{"compound": "ZrSiSe(001) contact to Sr₂GeSe₄(010), coincidence cell 2", "method": "r2SCAN+rVV10 with HSE06 band edges", "remark": "this method failed a lab check: a barrier's change between two metals on one substrate", "electron Schottky barrier [eV]": 2.17, "hole Schottky barrier [eV]": 0.460}
{"compound": "Pt(100) contact to cubic CdSe(100)", "measured": "Pt on CdSe: Schottky barrier for electrons = 0.37 eV (300 K, n-type)", "method": "r2SCAN+rVV10 with HSE06 band edges", "remark": "this method failed a lab check: a barrier's change between two metals on one substrate", "electron Schottky barrier [eV]": 0.505, "hole Schottky barrier [eV]": 0.885}
{"compound": "Mo₂N(001) contact to Ba₂CaWO₆(110)", "method": "r2SCAN+rVV10 with HSE06 band edges", "remark": "this method failed a lab check: a barrier's change between two metals on one substrate", "electron Schottky barrier [eV]": 1.09, "hole Schottky barrier [eV]": 3.15}
{"compound": "Mo₂N(001) contact to Si(100)", "method": "r2SCAN+rVV10 with HSE06 band edges", "remark": "this method failed a lab check: a barrier's change between two metals on one substrate", "electron Schottky barrier [eV]": 0.654, "hole Schottky barrier [eV]": 0.462}
{"compound": "PtSi(101) contact to Ge₂Sb₂Te₅(0001)", "method": "r2SCAN+rVV10 with HSE06 band edges", "remark": "this method failed a lab check: a barrier's change between two metals on one substrate", "electron Schottky barrier [eV]": 0.0683, "hole Schottky barrier [eV]": 0.264}
{"compound": "PdSe₂ monolayer in contact with Al(100)", "method": "r2SCAN+rVV10 with HSE06 band edges", "remark": "the sheet didn't stay whole; this method failed a lab check: a barrier's change between two contacts, against spectra", "electron Schottky barrier [eV]": 1.17, "hole Schottky barrier [eV]": 1.07}
{"compound": "La contact to SiGe(110)", "method": "r2SCAN with HSE06 band edges", "electron Schottky barrier [eV]": 0.754, "hole Schottky barrier [eV]": 0.280}
{"compound": "Ag(110) contact to perovskite CaSnO₃(100), coincidence cell 3", "method": "r2SCAN+rVV10 with HSE06 band edges", "remark": "this method failed a lab check: a barrier's change between two metals on one substrate", "electron Schottky barrier [eV]": 0.826, "hole Schottky barrier [eV]": 3.38}
{"compound": "Ir(111) coating on Bi₂O₃(1̄01) (bismite type)", "method": "r2SCAN+rVV10 with HSE06 band edges", "electron Schottky barrier [eV]": 1.93}
{"compound": "PtTe₂ monolayer in contact with VTe₂", "method": "r2SCAN+rVV10 with HSE06 band edges", "remark": "this method failed a lab check: a barrier's change between two contacts, against spectra", "electron Schottky barrier [eV]": 0.678, "hole Schottky barrier [eV]": -0.0273}
{"compound": "Zr₅Al₃C(0001) contact to Ag₂BaSnS₄(100)", "method": "r2SCAN+rVV10 with HSE06 band edges", "remark": "this method failed a lab check: a barrier's change between two metals on one substrate", "electron Schottky barrier [eV]": 0.806, "hole Schottky barrier [eV]": 0.515}
{"compound": "Bi(0001) coating on Sc₂Si₂O₇(110) (thortveitite type)", "method": "r2SCAN+rVV10 with HSE06 band edges", "electron Schottky barrier [eV]": 2.15}